| compound | space group | system | theory | remark | result |
|---|---|---|---|---|---|
| baddeleyite (ZrO2) | - | F_{O}–Ga_{Zr} pair, charge -1, spin 1/2, on the O site with 3 Zr at a mean 2.09 Å, about C1 symmetry, nucleus: O with 3 Zr at 2.10 to 2.20 Å and 1 Ga at 2.27 Å, 2.27 Å from the atom with the most spin | PBEsol on HSE06 geometries | this charge is never the stable one | isotropic part of the ¹⁷O hyperfine tensor -70.7 MHz; axial component of the ¹⁷O hyperfine tensor, (A∥ − A_iso)/2 -5.63 MHz; spin-up minus spin-down electron count in the atom's Voronoi cell 0.057 electrons |
| rutile TiO2 | P42/mnm | Co on Ti's site, charge +2, spin 3/2, about Cs symmetry, nucleus: O with 1 Co at 1.83 Å and 2 Ti at 2.17 to 2.20 Å, with the most spin, mean of 2 alike | PBEsol on HSE06 geometries | a lower, rearranged state exists | isotropic part of the ¹⁷O hyperfine tensor -6.73 MHz; axial component of the ¹⁷O hyperfine tensor, (A∥ − A_iso)/2 -23.5 MHz; quadrupolar coupling constant χ of oxygen-17 -2.50 MHz; spin-up minus spin-down electron count in the atom's Voronoi cell 0.450 electrons |
| HfZrO4 | Pc, #7 | W_{Hf}–V_{Hf} pair, polar orthorhombic phase, Hf and Zr in alternate (001) planes, charge -3, spin 1/2, about C1 symmetry, nucleus: O with 1 W at 2.07 Å, 2 Zr at 2.16 to 2.35 Å and 1 Hf at 2.29 Å, 2.07 Å from the atom with the most spin | r2SCAN on HSE06 geometries | in a test radical the isotropic part was over 25% off the all-electron value | isotropic part of the ¹⁷O hyperfine tensor -3.13 MHz; axial component of the ¹⁷O hyperfine tensor, (A∥ − A_iso)/2 -4.64 MHz |
| baddeleyite-type HfO2 | - | In_{Hf}–Y_{Hf} pair, charge -1, spin 1/2, about C1 symmetry, nucleus: O with 2 Hf at 2.14 to 2.18 Å, 1 In at 2.19 Å and 1 Y at 2.32 Å, 2.47 Å from the atom with the most spin | PBEsol on HSE06 geometries | this charge is never the stable one | isotropic part of the ¹⁷O hyperfine tensor -9.84 MHz; axial component of the ¹⁷O hyperfine tensor, (A∥ − A_iso)/2 -17.0 MHz; spin-up minus spin-down electron count in the atom's Voronoi cell 0.109 electrons |
| theta-Al2O3 | C2/m, #12 | N_{O}–V_{O} pair, charge 0, spin 1/2, on the O site with 3 Al at a mean 1.83 Å and the O site with 4 Al at a mean 1.93 Å, about Cs symmetry, nucleus: O with 4 Al at 1.78 to 1.99 Å, 1.78 Å from the atom with the most spin | PBEsol on HSE06 geometries | this charge is never the stable one | isotropic part of the ¹⁷O hyperfine tensor -20.5 MHz; axial component of the ¹⁷O hyperfine tensor, (A∥ − A_iso)/2 -3.54 MHz; quadrupolar coupling constant χ of oxygen-17 -1.01 MHz; spin-up minus spin-down electron count in the atom's Voronoi cell 0.022 electrons |
| β-Ga2O3 | C2/m, #12 | Be_{Ga}–Fe_{Ga} pair, charge -1, spin 5/2, on the Ga site with 4 O at a mean 1.84 Å and the Ga site with 6 O at a mean 2.00 Å, about C1 symmetry, nucleus: O with 1 Be at 1.69 Å, 1 Fe at 1.91 Å and 1 Ga at 1.93 Å, 1.91 Å from the atom with the most spin | DD-PBE0 on HSE06 geometries | - | isotropic part of the ¹⁷O hyperfine tensor -12.7 MHz; axial component of the ¹⁷O hyperfine tensor, (A∥ − A_iso)/2 -2.55 MHz; quadrupolar coupling constant χ of oxygen-17 3.46 MHz; spin-up minus spin-down electron count in the atom's Voronoi cell 0.194 electrons |
| B1 MgO | - | B_{Mg}–N_{O} pair, charge +1, spin 1/2, about Cs symmetry, nucleus: O with 5 Mg at 1.99 to 2.06 Å, 2.9 Å from the atom with the most spin, mean of 2 alike | DFT-HSE06 | this charge is never the stable one | isotropic part of the ¹⁷O hyperfine tensor -2.74 MHz; axial component of the ¹⁷O hyperfine tensor, (A∥ − A_iso)/2 -3.67 MHz; quadrupolar coupling constant χ of oxygen-17 1.03 MHz; η_EFG 0.14; spin-up minus spin-down electron count in the atom's Voronoi cell 0.019 electrons; Np↑ − Np↓ in the atom's PAW sphere 0.018 electrons |
| cubic Y2O3 | Ia-3 | Co on Y's site, charge +2, spin 3, on the Y site with 6 O at a mean 2.28 Å, about C1 symmetry, nucleus: O with 1 Co at 1.85 Å and 3 Y at 2.47 to 2.59 Å, 1.85 Å from the atom with the most spin | DFT-HSE06 | a lower, rearranged state exists | isotropic part of the ¹⁷O hyperfine tensor -12.4 MHz; axial component of the ¹⁷O hyperfine tensor, (A∥ − A_iso)/2 -2.10 MHz; quadrupolar coupling constant χ of oxygen-17 -3.25 MHz; η_EFG 0.58; spin-up minus spin-down electron count in the atom's Voronoi cell 0.425 electrons; integrated s spin density inside the atomic PAW sphere 0.012 electrons |